DFT results

The ligand transfer Cl* + Hacac → acac* + HCl, which hands acac to a top Ga atom (originally bonded to 3 N and 2 Cl) on GaN(0001) with Cl at three quarters of a monolayer relative to the top Ga layer (in-plane supercell area: 1.05 nm2) was studied in RPBE//r2SCAN+rVV10 (remark: r2SCAN+rVV10 missed its lab check on barriers; a higher saddle may lie on the way; includes a rearrangement after desorption; other bonds change too; the polar slab has an unscreened field), where its overall barrier height with desorption, max(E$_{j}$ − E$_{i}$) for state j after state i equals 2.89 eV.
Within rev-vdW-DF2//r2SCAN+rVV10, the etch step *RuO3 + *F → RuO3F(g) (the Ru is an adatom, and takes F from the terrace) on Ru(10-10) with 1.1 F per nm² on its terrace (0.92 nm² cell) (remark: not checked against measurements; its electronic state is in doubt; r2SCAN+rVV10's magnetism here may be an artefact; the open-shell product is less sure) is found to have an overall barrier height with desorption, max(E$_{j}$ − E$_{i}$) for state j after state i of 7.24 eV.
Within r2SCAN+rVV10 on rescaled rev-vdW-DF2 geometries, H in-diffusion at Co/Si-terminated CoSi$_{2}$(110) (most weakly bound H adatom at a coverage of 9.9 atoms/nm² (8 per cell), the rest remaining adsorbed, from its most stable surface site to its most stable subsurface site within 2.15 Å of the surface) (remark: not checked against measurements; metastable, as a structure with another adatom moved lies lower; the saddle leads to a state with another adatom moved) is found to have an overall classical barrier height (ZPE excluded) of 1.44 eV.
The reaction OH* + H2O2 → OOH* + H2O (surface group's replacement) on hydroxylated β-Ga2O3(010), with 5.8 terminal OH and 5.8 bridging OH per nm² (1.37 nm² cell) was studied in r2SCAN+rVV10 (remark: not checked against measurements; the path ends above the lowest product, and the step's own rise may be far lower), where its overall kinetic barrier for reaction and desorption (largest cumulative climb between any state and a later one) equals 1.44 eV.
Within HSE06-D3(BJ)//r2SCAN+rVV10, the reaction N-H* + ZrCl4 → N-ZrCl3* + HCl (first ligand exchange) on β-Si$_{3}$N$_{4}$(0001) with mixed NH$_{2}$ (6.0 per nm²) and NH (6.0 per nm²) termination (1.50 nm² simulation cell) (remark: r2SCAN+rVV10 missed its lab check on barriers; a higher saddle may lie on the way; other bonds change too; the path ends above the lowest product, and the step's own rise may be far lower) is found to have an overall kinetic barrier for reaction and desorption (largest cumulative climb between any state and a later one) of 1.39 eV.
The ligand transfer Cl* + Si(CH3)3(NMe2) → NMe2* + SiCl(CH3)3, which hands NMe2 to a top Cu atom (originally bonded to 3 Cl) on CuCl(110) (in-plane supercell area: 1.60 nm2) was studied in HSE06-D3(BJ)//r2SCAN+rVV10 (remark: r2SCAN+rVV10 missed its lab check on barriers; other bonds change too; the product has a lower form; the whole slab distorted, so it may not be the real surface), where its overall barrier height with desorption, max(E$_{j}$ − E$_{i}$) for state j after state i equals 3.42 eV.
Within HSE06-D3(BJ)//r2SCAN+rVV10, the etch step (*Ge)2(*GeH)GeH + Br(g) → (*Ge)2(*GeH)Ge• + HBr(g) (Br• taking H) on H-terminated Ge(100)-(2×1) (one H per dimer atom) (lateral cell size: 1.28 nm²) (remark: this method missed its lab check on barriers; no saddle was found; semilocal DFT tends to lower or remove radicals' barriers; the barrier from the intact adsorbed state is unknown; the path is probably at a poor site) is found to have an overall barrier height (greatest energy of any state above any preceding one, desorption steps included) of 0.34 eV.
Within BEEF-vdW on rescaled rev-vdW-DF2 geometries, O in-diffusion at Al/Ru-terminated RuAl(110) (initial state: most stable subsurface site down to 2.15 Å, final state: most stable site 2.15–4.3 Å deep, moving atom: the most weakly adsorbed of 8 O per cell (10.5 nm⁻²), others remain adsorbed) (remark: not checked against measurements) is found to have an overall classical barrier height (ZPE excluded) of 1.83 eV.
Within RPBE on rescaled rev-vdW-DF2 geometries, outward diffusion of N at the Si-terminated C49-TiSi$_{2}$(021) surface (axes a < c < b, the most weakly bound atom of an adsorbed layer of 9.8 N atoms/nm² (8 per cell), with the others left on the surface, from its most stable site up to 2.37 Å deep to that on the surface) (remark: not checked against measurements; the real surface would probably be partly covered by its own adatoms; the layer reconstructs the surface, and other reconstructions may be lower; a whole plane shifted sideways, so it may depend on the slab's size; a lower route may have been missed; the highest saddle may be that of a move along the surface) is found to have an overall classical barrier height (ZPE excluded) of 0.69 eV.
Within HSE06-D3(BJ)//r2SCAN+rVV10, the ligand transfer F* + AlCl(CH3)2 → Cl* + AlF(CH3)2, which hands Cl to a top Zr atom (originally bonded to 5 F and 3 O; already with 2 Cl in place of as many F) on fluorinated monoclinic ZrO2(-111), with 18.0 F per nm² (1.33 nm² cell) (remark: r2SCAN+rVV10 missed its lab check on barriers; a more strongly bound state lies off this path; the ligand ends on another atom; the starting surface has a lower form; the surface is metastable, as it has a lower form) is found to have an overall barrier height with desorption, max(E$_{j}$ − E$_{i}$) for state j after state i of 1.55 eV.
F out-diffusion at Al-terminated NiAl(100) (most weakly bound atom of a 4.5 atoms/nm² F adlayer (3 per cell), the rest remaining adsorbed, from its most stable site at a depth of 2.15–4.3 Å to its most stable subsurface site within 2.15 Å of the surface) was studied in BEEF-vdW on rescaled rev-vdW-DF2 geometries (remark: not checked against measurements), where its overall classical barrier height (ZPE excluded) equals 0.14 eV.
Within r2SCAN+rVV10 on rescaled rev-vdW-DF2 geometries, inward migration of atomic boron at the (110) surface of niobium (B at 1.6 at./nm², from its strongest binding site on the surface to its strongest within 2.15 Å below it) (remark: not checked against measurements) is found to have an overall classical barrier height (ZPE excluded) of 0.65 eV.
inward migration of atomic fluorine at the (100) surface of molybdenum (F at 1.3 at./nm², from its strongest binding site on the surface to its strongest within 2.15 Å below it) was studied in RPBE on rescaled rev-vdW-DF2 geometries (remark: not checked against measurements), where its overall classical barrier height (ZPE excluded) equals 5.79 eV.
Within RPBE on rescaled rev-vdW-DF2 geometries, outward diffusion of H at the stepped Rh(211) surface (1.4 H atoms/nm², from its most stable site up to 2.15 Å deep to that on the surface) (remark: the same calculation in rev-vdW-DF2 missed its lab check) is found to have an overall classical barrier height (ZPE excluded) of 0.07 eV.
The etch step *OH + *OH → *O + H2O(g) (H2O forming from OH and a neighbouring OH; once the site has reacted with 2 HCl) on clean (110) surface of RuO$_{2}$ (in-plane supercell area: 1.18 nm2) was studied in rev-vdW-DF2//r2SCAN+rVV10 (remark: not checked against measurements; a better way to the gas may need less; its electronic state is in doubt; r2SCAN+rVV10's magnetism here may be an artefact; the initial surface may have a lower form), where its overall barrier height with desorption, max(E$_{j}$ − E$_{i}$) for state j after state i equals 2.79 eV.
Within BEEF-vdW on rescaled rev-vdW-DF2 geometries, N diffusion into the stepped Ir(211) surface (most weakly bound N adatom at a coverage of 5.5 atoms/nm² (4 per cell), the rest remaining adsorbed, from its most stable surface site to its most stable subsurface site within 2.15 Å of the surface) (remark: not checked against measurements; metastable, as a structure with two adatoms bonded lies lower) is found to have an overall classical barrier height (ZPE excluded) of 2.09 eV.
Within r2SCAN+rVV10, the etch step (*CH2)(*O)2SiF + HF(g) + NH3(g) → (*CH2)(*O)SiF2 + *OH + NH3(g) (HF breaking the Si-O back bond, with NH3 as the proton's relay; CH2 in place of one of the site's O neighbours) on (101) surface of α-cristobalite SiO$_{2}$ with a single-silanol density of 4.9 nm⁻² (lateral cell size: 1.63 nm²) (remark: this method missed its lab check on barriers; a better way to the gas may need less; a higher saddle may lie on the way; a proton is already shared or passed in the adsorbed state) is found to have an overall barrier height (greatest energy of any state above any preceding one, desorption steps included) of 2.01 eV.